Computed values

Compound; System; Theory; Remark; Infrared intensity per cell, sum of the two in-plane polarizations [km/mol]
amorphous SiO2 slab bearing 4.1 OH per square nanometer of surface; band of the symmetric N-C stretch of CH3 bonded to N (one mode per cell) at the reacting site after the step O-H* + O-Hf(C5H5)(NMe2)2* → (O)2Hf(C5H5)(NMe2)* + HNMe2 (earlier: HfCp(NMe2)3 binds at O-H and loses NMe2 as HNMe2), 1.5 nm² cell; GGA-PBEsol; "not checked against measurements; one small patch, and a learned potential made the glass; the product may have lower forms; rough, from few k-points"; 96